Simulation summary

We ran r2SCAN on the (11-20) face of BiY2Te in R-3m, no. 166 (6.6-Å-thick slab) and found that its DOS within ~0.2 eV of EF is 0.391 states/eV per atom.
When V7Ge in I4/mmm, no. 139 is calculated with r2SCAN, the DOS within ~0.2 eV of EF is 1.281 states/eV per atom.
When Ag2AuPt in C2/m, no. 12 is calculated with LDA, the DOS within ~0.2 eV of EF is 0.386 states/eV per atom and the ⟨vF⟩ is 7.926 10⁵ m/s.
We ran HSE06 on the (001) face of Ag8Cr in I4/mmm, no. 139 (8.1-Å-thick slab) (remark: doubtful) and found that its DOS within ~0.2 eV of EF is 0.257 states/eV per atom and its spin polarization around the Fermi energy is 5.39 %.
When Ru2CsAs2 in I4/mmm, no. 139 is calculated with WC, the DOS within ~0.2 eV of EF is 0.685 states/eV per atom.
We ran PBEsol on AgNiCaGe in P4/nmm, no. 129 and found that its DOS within ~0.2 eV of EF is 0.623 states/eV per atom, its isotropic shear modulus μ (Hill approximation) is 15.83 GPa, its E_VRH is 43.54 GPa, its C11 is 96.64 GPa, its C12 is 39.78 GPa and its C13 is 50.39 GPa.
When a (110) slab of Ir2WTi3 (approximately 9 Å thick, {110} in cubic notation, with rhodium replacing the outermost iridium) is calculated with HSE06, the DOS within ~0.2 eV of EF is 0.639 states/eV per atom.
We ran HISS on the (11-20) face of PdBaAs in P-6m2, no. 187 (4.3-Å-thick slab) (remark: doubtful) and found that its DOS within ~0.2 eV of EF is 0.648 states/eV per atom.